Computed values

* HBr on an amorphous HfO2 film surface with [OH] = 6.7 nm⁻², adsorbed without dissociation, 0.84/nm²: r2SCAN+rVV10 (remark: one small patch, and a learned potential made the glass; at best metastable, as a reacted form is lower in r2SCAN+rVV10) surface distortion energy 0.02 eV, deformation energy of the adsorbate 0.00 eV, ΔE_int of the deformed adsorbate and slab -0.46 eV, non-local van der Waals contribution to the adsorption energy -0.21 eV, change in zero-point energy upon adsorption 0.03 eV, highest harmonic ν̃ of the adsorbate 2597 cm-1
* adsorption structure of AsH3 on bare, non-hydroxylated α-Al2O3(0001), adsorbed without dissociation, 0.73/nm²: r2SCAN+rVV10 surface distortion energy 0.17 eV, deformation energy of the adsorbate 0.08 eV, ΔE_int of the deformed adsorbate and slab -1.04 eV, non-local van der Waals contribution to the adsorption energy -0.15 eV, change in zero-point energy upon adsorption 0.06 eV, highest harmonic ν̃ of the adsorbate 2288 cm-1
* Ge(OMe)4 adsorbed on α-cristobalite SiO2(101) with 4.9 single silanols per nm², coverage 0.61 per nm², intact: r2SCAN+rVV10 surface distortion energy 0.35 eV, deformation energy of the adsorbate 0.08 eV, ΔE_int of the deformed adsorbate and slab -1.56 eV, non-local van der Waals contribution to the adsorption energy -0.41 eV
* Ta(NMe2)5 adsorbed on bare amorphous InGaZnO4, coverage 0.86 per nm², intact: r2SCAN+rVV10 (remark: partly dissociated, with a bond stretched by over 18%; one small patch, and a learned potential made the glass; at best metastable, as a reacted form is lower in r2SCAN+rVV10; a bond of the surface opens) surface distortion energy 3.54 eV, deformation energy of the adsorbate 4.44 eV, ΔE_int of the deformed adsorbate and slab -11.55 eV, non-local van der Waals contribution to the adsorption energy -0.99 eV